Calculated properties

Task: estimate the AM05 result for Ge3Nb2Si3W [C2] (remark: doubtful: it includes the strain energy of another functional's geometry).
Answer: energy of mixing from Nb2WSi6 and Nb2WGe6 in the C222 structure 24.69 meV/atom